{"formula": "monoclinic AuIrSe4", "sg": "P2/m", "xc": "G₀W₀@r²SCAN (with r²SCAN's spin-orbit coupling added)", "computed spin-orbit-corrected G0W0 minimum direct gap [eV]": 1.17, "computed difference between the direct and fundamental band gaps (G0W0+SOC) [eV]": 0.50}
{"formula": "trigonal LiLuTe2", "sg": "P3m1", "case": "temperature: 300", "xc": "Boltzmann equation in the hybrid HSE06", "mean phonon thermal conductivity at 300 K from Boltzmann transport with the HSE06 hybrid functional [W/m·K]": 4.13, "lattice contribution to the thermal conductivity at 300 K, minimized over direction (Boltzmann equation, HSE06 hybrid functional) [W/m·K]": 2.81, "κph anisotropy ratio (max/min, 300 K, HSE06-BTE)": 1.70, "average phonon broadening relative to mode frequency at 300 K from the BTE with the HSE06 hybrid functional [%]": 1.89}
{"formula": "orthorhombic Cs2MnSnTe4", "sg": "Fddd", "xc": "r²SCAN+rVV10, with PBEsol+U's ε∞", "max. Gamma-point phonon frequency (incl. LO/TO splitting) [cm-1]": 209, "largest principal refractive index": 2.76}
{"formula": "orthorhombic WCoSi", "sg": "Pnma", "xc": "r2SCAN meta-GGA", "computed electronic band gap [eV]": 0.0}
{"formula": "NaLu2F7", "sg": "Cmm2", "xc": "r2SCAN meta-GGA", "computed Kane energy at the minimum direct band gap [eV]": 0.29, "computed energy of the absorption threshold above the fundamental gap [eV]": 0.37}
{"formula": "rhombohedral Y2Co15Al2", "sg": "R-3m", "xc": "r2SCAN meta-GGA", "heat of formation [eV/atom]": -0.1}
{"formula": "monoclinic lithium nickel oxide", "sg": "C2/m", "xc": "r²SCAN+DMFT at 600 K", "resistivity change with the assumed scattering rate scaled by 0.1 [%]": 37, "electronic contribution to the thermal conductivity of the paramagnetic phase at 600 K (DMFT) [W/m·K]": 1.8}
{"formula": "rhombohedral Ti3Co4Zn", "sg": "R-3m", "case": "(11-23) facet", "xc": "r2SCAN meta-GGA", "E_surf [J m-2]": 2.6}
{"formula": "cubic Co13Ni16", "sg": "I-43m", "xc": "r2SCAN meta-GGA", "shear modulus G [GPa]": 65, "modulus of elasticity [GPa]": 177}
{"formula": "AgReO4", "sg": "I41/a", "xc": "HSE06 hybrid DFT", "computed min. direct gap [eV]": 3.73, "computed E_gap with SO coupling [eV]": 3.54}
{"formula": "orthorhombic ordered Mg0.4Cd0.6Te0.2S0.8", "sg": "Cmc21", "case": "temperature: 900, bands: hse06, carriers: electrons, doping: 19", "xc": "perturbation theory (r²SCAN)", "ε∞ (AMSET input)": 5.1}
{"formula": "WC-type hafnium nitride", "xc": "r2SCAN meta-GGA", "heat of formation [eV/atom]": -1.5, "experiment": "HfN (B1, Fm-3m): formation enthalpy -88.2 kcal/mol (298 K)"}